First-principles data

Within DFT (PBEsol), RbCdYCl6 in P312 is found to have a conduction-band effective mass of 0.70 m_0.

CdBe2Zn2Se5 in R3m was studied in DFT (r2SCAN), where its conduction-band effective mass equals 0.16 m_0.